Relaxed structures from a DFT study of an In vacancy near the interface of Al2O3 on In0.5Ga0.5As(110)

They can include metastable forms and reference structures, such as a clean host or a free molecule. Learned potentials proposed many of the starting structures, and made any amorphous part.

A periodic cell (Al120As108Ga60H8In47O180, charge -2, net moment 1 μB), relaxed in HSE06:
523
Lattice="11.849 12.4576 0 -11.849 12.4576 0 0.4713 -0.3127 30.4117" pbc="T T T"
As 7.388 8.335 0.15
As -4.52 8.347 0.172
As 1.675 16.624 0.158
As 1.585 20.749 0.206
As 1.642 8.297 0.255
As 1.673 12.492 0.304
As -4.088 16.562 0.364
As 7.62 16.82 0.469
Ga 3.087 18.717 0.518
H 0.805 4.29 0.596
Ga 8.958 10.188 0.602
As -10.104 12.615 0.632
Ga -2.788 14.362 0.635
Ga -2.976 18.929 0.602
Ga -2.909 10.047 0.725
As 7.953 12.507 0.678
Ga -2.986 6.557 0.766
As -4.106 12.302 0.83
Ga 9.254 14.946 0.783
Ga -9.116 10.311 0.878
Ga 2.771 10.37 0.896
Ga 2.818 14.611 0.893
Ga 2.877 6.332 0.997
Ga -8.909 14.722 1.068
H 8.849 12.662 1.893
H -3.278 12.305 2.103
In 6.135 8.344 2.45
In 0.242 16.636 2.354
As -1.353 5.941 2.471
In 0.123 8.095 2.506
In -5.783 8.263 2.476
In 0.188 12.388 2.475
In 6.055 12.453 2.518
In -5.66 16.64 2.506
As -1.423 18.695 2.515
In 0.228 20.767 2.452
In -0.033 0.187 2.636
As -1.377 10.266 2.623
As 4.485 10.372 2.619
As -1.343 14.526 2.597
As 4.52 14.568 2.632
In 6.051 16.703 2.568
As 4.397 18.713 2.623
As -1.394 22.821 2.57
As 4.579 6.248 2.702
As -7.447 10.308 2.655
In -5.981 12.423 2.72
As -1.175 2.521 2.785
As -7.299 14.635 2.824
As 1.592 4.159 4.306
Ga -2.759 6.216 4.506
As 1.759 8.234 4.583
As -4.204 8.271 4.581
As 7.674 8.306 4.582
Ga -2.843 10.335 4.646
Ga 9.028 10.394 4.612
As 1.734 12.425 4.611
As -10.138 12.488 4.638
As 7.648 12.47 4.618
Ga -2.827 14.508 4.629
Ga 9.064 14.551 4.59
As -4.149 16.614 4.632
As 1.709 16.605 4.57
As 7.657 16.62 4.631
Ga -2.788 18.697 4.617
As 1.698 20.741 4.631
Ga 3.059 6.086 4.739
Ga 3.086 10.332 4.678
Ga -8.828 10.383 4.723
As -4.226 12.432 4.681
Ga 3.094 14.526 4.675
Ga 3.092 18.682 4.683
Ga -8.866 14.66 4.814
In 0.185 4.141 6.519
In 0.126 8.251 6.638
In 0.115 0.028 6.71
As -1.474 2.097 6.722
As -1.471 6.188 6.658
As 4.485 6.21 6.744
In -5.789 8.274 6.674
In 6.073 8.284 6.67
As -1.462 10.349 6.699
As -7.39 10.356 6.732
As 4.48 10.364 6.712
In 0.13 12.424 6.68
In 6.073 12.454 6.707
As -1.463 14.502 6.699
As 4.458 14.523 6.746
In -5.786 16.589 6.707
In 0.128 16.585 6.657
In 6.066 16.601 6.698
As -1.459 18.669 6.708
As 4.453 18.665 6.739
In 0.098 20.768 6.689
As -1.475 22.853 6.697
In -5.808 12.443 6.777
As -7.393 14.525 6.801
As 1.672 4.132 8.728
As 1.701 8.274 8.74
Ga -2.816 6.194 8.751
Ga 3.065 6.187 8.771
As -4.195 8.271 8.764
As 7.658 8.282 8.763
Ga 3.08 10.341 8.754
Ga -8.777 10.362 8.783
Ga -2.835 10.351 8.764
Ga 9.006 10.376 8.76
As -10.144 12.441 8.797
As -4.201 12.432 8.834
As 1.711 12.425 8.771
As 7.643 12.454 8.806
Ga -8.79 14.533 8.848
Ga -2.83 14.501 8.777
Ga 3.07 14.512 8.808
Ga 9.034 14.523 8.792
As -4.193 16.576 8.786
As 1.694 16.585 8.769
As 7.644 16.585 8.796
Ga -2.831 18.658 8.785
Ga 3.062 18.668 8.777
As 1.695 20.748 8.765
As 4.452 6.189 10.811
In -5.792 8.26 10.845
In 0.116 8.275 10.83
In 6.045 8.258 10.831
As -7.374 10.345 10.815
As -1.496 10.349 10.842
As 4.477 10.35 10.79
In -5.816 16.566 10.85
As 4.456 18.654 10.819
As -1.502 22.82 10.84
In 0.116 -0.024 10.877
As -1.488 2.052 10.893
In 0.123 4.115 10.85
As -1.481 6.192 10.866
In -5.82 12.444 10.906
In 0.121 12.419 10.855
In 6.036 12.451 10.88
As -7.424 14.504 10.92
As -1.479 14.5 10.857
As 4.431 14.51 10.894
In 0.124 16.571 10.872
In 6.044 16.575 10.867
As -1.472 18.653 10.872
In 0.112 20.75 10.851
As 1.74 4.108 12.936
Ga -2.874 6.181 12.937
Ga 3.093 6.187 12.862
As 7.588 8.244 12.945
As 1.745 8.276 12.879
Ga -8.692 10.342 12.894
Ga 3.155 10.338 12.863
Ga -2.95 10.362 12.857
Ga 8.895 10.371 12.851
As -10.113 12.384 12.945
As 1.746 12.388 12.922
Ga -2.89 14.49 12.907
As 1.764 16.577 12.932
Ga -2.884 18.634 12.922
Ga 3.111 18.663 12.877
As 1.743 20.74 12.898
As -4.263 8.241 12.972
As -4.289 12.45 13.019
As 7.558 12.461 13.007
Ga -8.755 14.472 13.025
Ga 3.105 14.477 13.005
Ga 8.967 14.5 12.954
As -4.268 16.571 12.959
As 7.58 16.577 12.993
In 0.083 8.307 14.901
As -1.576 10.291 14.861
As -7.3 10.395 14.938
As 4.548 10.398 14.902
In 11.841 12.349 14.895
In -0.01 12.353 14.859
As -1.391 14.526 14.873
In 0.057 20.775 14.901
As -1.602 22.76 14.865
As -1.406 2.056 14.951
In 0.174 4.112 15.029
As -1.444 6.176 14.979
As 4.35 6.183 14.978
In 5.985 8.228 15.04
In -5.902 16.554 15.039
In 0.174 16.582 14.993
As -1.455 18.634 14.957
As 4.354 18.642 15.011
In -5.849 8.235 15.092
In 5.975 16.565 15.098
As -7.416 14.454 15.156
As 4.433 14.468 15.156
In -5.623 12.454 15.342
In 6.215 12.459 15.311
Ga 2.586 6.424 16.714
Ga 2.958 10.245 16.745
Ga 2.559 18.893 16.724
Ga -8.922 10.233 16.757
Ga -2.896 10.296 16.946
As -10.248 12.342 16.939
As 1.582 12.333 16.93
As -4.002 16.363 16.878
As 7.889 16.37 16.948
Ga -2.841 6.099 17.018
Ga 8.927 10.288 16.956
Ga -9.054 14.465 17.04
Ga 2.765 14.457 17.016
Ga -2.867 18.528 16.976
As 1.313 8.432 17.131
Ga -2.415 14.324 17.102
As 1.268 20.886 17.134
As 7.547 8.11 17.175
As -4.265 8.151 17.225
Ga 9.505 14.298 17.234
As 1.46 4.232 17.325
As 1.428 16.665 17.308
As -4.007 12.47 17.445
As 7.795 12.468 17.447
H 3.866 10.28 18.046
H -8.052 10.21 18.087
H -4.762 16.416 18.179
H 7.113 16.473 18.24
O 3.58 6.628 18.34
O 3.544 19.078 18.35
O -1.538 22.432 18.332
O -1.121 2.767 18.434
O -1.537 9.936 18.364
O -1.254 15.138 18.422
O -1.913 17.942 18.793
O -1.885 5.544 18.864
O -8.468 13.919 18.872
O 3.369 13.9 18.893
Al -0.636 16.727 18.924
Al -0.574 4.365 19.04
O -1.405 12.799 19.149
O 10.445 12.896 19.09
O -6.83 16.523 19.135
O 5.006 16.517 19.137
Al -0.775 11.271 19.204
Al 10.974 11.317 19.262
Al -9.75 12.577 19.308
Al 2.089 12.575 19.297
Al 3.826 5.275 19.419
Al 3.819 17.741 19.429
O -6.642 8.979 19.522
O -5.971 11.766 19.533
Al 3.881 7.848 19.573
Al 7.044 8.428 19.644
O 5.181 9.031 19.628
Al 3.867 20.309 19.574
Al -4.799 8.522 19.701
O 0.872 11.102 19.725
Al -2.09 9.091 19.821
O 8.055 9.845 19.761
O -3.095 20.078 19.825
Al -2.112 21.526 19.762
O 0.777 23.616 19.768
O -3.09 7.678 19.878
Al -0.687 1.781 19.96
O -3.81 9.964 19.97
Al -0.818 14.195 19.994
Al -7.781 15.108 19.977
Al 4.042 15.123 19.973
O 6.302 11.55 20.113
O 1.113 1.376 20.238
O 2.829 4.06 20.235
Al -7.02 10.617 20.154
O 2.812 16.516 20.217
Al -2.828 18.453 20.226
Al -2.837 6.039 20.276
O -8.687 11.286 20.277
O 3.25 11.28 20.306
O 1.035 13.755 20.273
O 2.331 8.359 20.37
Al 4.897 10.607 20.415
O -5.875 14.719 20.355
O 5.955 14.74 20.41
Al -5.58 16.436 20.404
Al 6.253 16.468 20.41
O 2.323 20.869 20.355
O 0.801 5.705 20.476
O 4.552 6.507 20.515
O -4.477 17.812 20.523
O 0.847 18.253 20.462
O 4.556 18.966 20.516
O -4.479 5.373 20.555
Al 1.961 10.093 20.593
Al -5.555 13.027 20.558
O -0.82 16.049 20.634
Al 1.879 22.59 20.621
O -0.895 3.583 20.704
O -0.615 20.949 20.728
O -0.552 8.475 20.762
O 10.063 10.716 20.822
Al 8.13 11.174 20.836
Al 6.356 13.124 20.787
O -1.629 10.685 20.865
Al 0.84 7.372 20.954
Al 0.832 19.904 20.962
Al -3.371 11.17 21.12
O -3.868 12.864 21.127
O 8.074 12.961 21.157
O -5.094 7.94 21.448
O 6.724 7.925 21.422
Al 1.73 4.591 21.51
Al 1.703 17.097 21.462
Al -5.893 6.331 21.62
Al 5.949 6.298 21.605
O 3.565 14.538 21.635
O 10.689 13.635 21.708
O -1.427 13.697 21.722
Al 1.863 14.213 21.747
O -8.238 14.555 21.663
Al 1.9 1.774 21.768
O -1.949 18.385 21.811
O -1.971 5.914 21.879
O -6.695 10.15 21.901
O 5.444 16.949 21.911
O -6.375 16.956 21.906
O -6.54 12.791 21.981
Al -0.701 22.366 22.038
Al -0.58 9.881 22.083
O 5.305 12.849 22.12
Al -1.566 4.173 22.24
O 1.244 9.92 22.202
O 5.019 10.176 22.183
Al -1.502 16.66 22.161
O 1.116 22.316 22.183
Al 9.05 13.849 22.269
Al -3.233 13.952 22.371
O 1.184 3.182 22.505
O 7.779 10.463 22.474
O 1.199 15.652 22.46
Al 6.487 9.218 22.6
Al -5.289 9.297 22.589
O -3.978 10.535 22.643
O 8.793 15.59 22.611
O -2.969 15.748 22.614
O 2.635 17.891 22.729
O 2.691 5.375 22.766
O 0.627 7.066 22.767
O 0.587 19.567 22.761
O -10.441 12.935 22.851
O 1.372 12.936 22.9
Al -6.845 14.346 22.905
Al -1.167 7.122 23.035
Al -7.101 11.5 23.013
Al -0.461 12.895 22.951
Al 4.82 14.406 22.978
Al -1.2 19.608 22.982
Al 11.509 12.85 23.065
O 5.226 6.554 23.185
O -5.032 14.537 23.211
O 5.192 19.023 23.176
O -1.477 21.32 23.249
O -1.391 8.851 23.275
O -0.794 11.246 23.338
Al 4.791 11.61 23.313
Al 4.321 17.468 23.338
Al 4.405 4.944 23.38
O 11.057 11.219 23.361
O -8.723 11.044 23.569
O -0.589 16.864 23.648
O -0.655 4.32 23.729
Al 1.978 9.611 23.784
O 8.951 12.892 23.754
Al 1.985 22.178 23.758
Al 2.011 6.55 23.949
O 2.915 8.132 23.898
O -2.92 12.943 23.862
O 6.487 14.445 23.875
Al 1.977 19.091 23.921
O 2.91 20.666 23.885
Al 8 11.38 24.011
O 4.286 15.841 24.025
Al -4.199 15.87 24.008
O 4.054 13.181 24.126
O -7.409 15.753 24.056
Al 7.664 15.764 24.1
O -5.701 8.673 24.182
O 6.18 8.679 24.227
O 3.184 10.886 24.152
O -5.788 11.437 24.19
O -7.591 13.18 24.188
Al 0.583 15.484 24.214
Al 0.562 2.878 24.309
Al -4.025 11.514 24.302
O 6.298 11.717 24.27
Al -9.38 12.7 24.313
O -0.547 14.067 24.273
O -0.658 1.523 24.373
Al 4.554 7.581 24.43
Al 2.309 12.952 24.435
Al 4.541 20.09 24.404
O -1.68 6.625 24.628
O 6.955 17.192 24.639
O -1.748 19.079 24.57
Al -1.162 10.067 24.662
O -5.028 17.152 24.731
Al -1.086 22.491 24.672
O 2.108 2.014 24.848
O 3.666 5.947 24.934
O 2.08 14.646 24.918
O 3.6 18.446 24.903
O 0.651 21.964 24.921
O 0.685 9.675 24.953
O 8.956 10.312 25.043
O -2.989 10.284 25.058
Al -2.085 13.927 25.094
Al 6.172 13.23 25.243
Al -0.596 17.749 25.217
Al -0.556 5.239 25.273
Al 9.571 13.745 25.266
O -3.06 15.376 25.324
O 0.952 6.324 25.417
O 8.852 15.372 25.364
O 0.922 18.781 25.385
Al -6.35 12.549 25.499
Al -8.178 15.035 25.486
Al 3.714 15.153 25.537
O -9.939 11.898 25.713
O 0.239 16.235 25.808
O 0.335 3.749 25.863
Al -5.268 8.406 25.88
Al 6.547 8.422 25.948
O -4.55 12.539 25.942
Al 3.282 10.992 26.001
O 2.019 12.23 26.023
O 7.79 12.952 26.001
O -4.283 6.933 26.069
Al -2.535 6.949 26.149
O 4.83 8.085 26.147
O -4.345 19.371 26.12
Al -2.592 19.397 26.093
O -6.964 8.01 26.151
O 4.895 11.27 26.336
O 5.06 14.194 26.305
Al 6.867 17.705 26.282
Al -5.067 17.695 26.372
O -1.076 10.272 26.461
O -7.169 11.262 26.464
O -7.019 14.006 26.452
Al 3.802 17.973 26.609
O -0.967 22.847 26.564
O 3.019 3.859 26.655
Al 3.775 5.496 26.653
O 2.998 16.352 26.698
O -1.672 18.019 26.704
Al 0.798 22.224 26.73
O -1.59 5.593 26.762
O 2.511 9.649 26.848
Al 0.658 9.888 26.806
Al -2.886 10.013 26.834
Al 8.943 10.04 26.828
O -1.806 13.817 26.794
O 2.582 21.997 26.849
Al -8.897 11.309 26.94
O 10.115 13.909 26.935
O -4.752 9.706 26.953
O 7.14 9.729 26.954
Al -2.973 15.39 27.138
O 5.38 17.754 27.061
Al 1.202 19.145 27.131
O 5.337 5.391 27.232
Al 1.191 6.75 27.166
Al 8.999 15.475 27.188
Al 1.323 16.045 27.191
O -2.358 20.772 27.161
Al 1.374 3.601 27.302
O -2.396 8.295 27.276
O 2.911 6.882 27.447
O 2.911 19.279 27.447
Al 3.741 8.498 27.521
O -4.224 16.618 27.511
O 7.74 16.724 27.487
O 0.304 20.584 27.535
Al 3.768 20.874 27.488
O 0.317 8.216 27.608
Al 5.741 10.643 27.715
Al -4.129 12.621 27.66
Al -6.145 10.528 27.752
Al 1.747 12.742 27.81
Al 7.939 12.765 27.78
O 0.907 14.384 27.79
O 0.711 17.608 27.926
O 0.76 5.209 27.985
O -2.857 11.419 27.964
O 0.51 11.419 27.972
O 9.078 11.422 27.951
O 0.944 23.545 28.02
O 0.984 2.056 28.108
Al 4.976 13.601 28.056
O -8.689 12.628 28.175
O 3.392 12.972 28.179
Al -7.077 13.449 28.169
Al -0.807 14.249 28.178
O -3.949 14.276 28.162
Al 10.914 11.191 28.329
O 6.28 12.265 28.273
O 8.038 14.423 28.308
O -1.543 15.87 28.268
Al -1.034 17.56 28.288
Al -0.779 1.845 28.372
O -1.475 3.509 28.352
Al -0.986 5.185 28.377
O -5.72 12.154 28.384
O 4.757 9.464 28.521
Al -1.182 20.6 28.546
Al -1.19 8.208 28.616
O -7.156 9.408 28.559
Al -1.164 11.434 28.707
Al -10.46 12.724 28.765
Al -5.016 15.576 28.845
Al 6.933 15.75 28.862
O 5.422 14.962 29.001
O 11.361 12.734 29.081
O -6.542 14.803 29.1
O -1.382 18.963 29.28
O -1.26 22.165 29.349
O -1.336 6.591 29.353
O -1.191 13.112 29.432
O -1.292 9.786 29.452
H 4.64 18.437 29.787
As 2.62 3.934 30.286
